According to r²SCAN+U+rVV10, K6Co3Cl14 (P1, #1) has a valence band effective density of states N_v at room temperature of 7.2e+20 cm⁻³, an E(VB) − E(VB−1) in the spin channel of the valence-band maximum of 0.00 eV and a ΔE to VB top of opposite spin of 0.28 eV.

At the r²SCAN+U level, CoV3O8 (P1, #1) shows a valence band effective density of states N_v at room temperature of 3.6e+20 cm⁻³ and a ΔE to VB top of opposite spin of 0.42 eV.

According to DFT-r2SCAN, Li4SnOsO6 (C2) has a valence band effective density of states N_v at room temperature of 8e+20 cm⁻³, an E(VB) − E(VB−1) in the spin channel of the valence-band maximum of 0.00 eV and a ΔE to VB top of opposite spin of 0.45 eV.

According to r²SCAN+U, NaSr3MoO6 (C2/c, #15) has a valence band effective density of states N_v at room temperature of 3.4e+20 cm⁻³ and an E(VB) − E(VB−1) in the spin channel of the valence-band maximum of 0.00 eV.

According to r²SCAN+U, FrCuMnF6 (P-1, #2) has a valence band effective density of states N_v at room temperature of 8.6e+20 cm⁻³, an E(VB) − E(VB−1) in the spin channel of the valence-band maximum of 0.45 eV and a ΔE to VB top of opposite spin of 0.16 eV.

According to DFT-r2SCAN, LaCeH2S2 (P-6m2, #187) has a valence band effective density of states N_v at room temperature of 1.3e+21 cm⁻³, an E(VB) − E(VB−1) in the spin channel of the valence-band maximum of 0.00 eV and a ΔE to VB top of opposite spin of 2.07 eV.

According to DFT-r2SCAN, TlAgRhF6 (P312, #149) has a valence band effective density of states N_v at room temperature of 9.9e+20 cm⁻³ and a ΔE to VB top of opposite spin of 0.12 eV.

At the r²SCAN+rVV10 level, Rb2Hg3UBr6 (C2/m, #12) shows a valence band effective density of states N_v at room temperature of 7.9e+19 cm⁻³, an E(VB) − E(VB−1) in the spin channel of the valence-band maximum of 0.04 eV and a ΔE to VB top of opposite spin of 0.06 eV.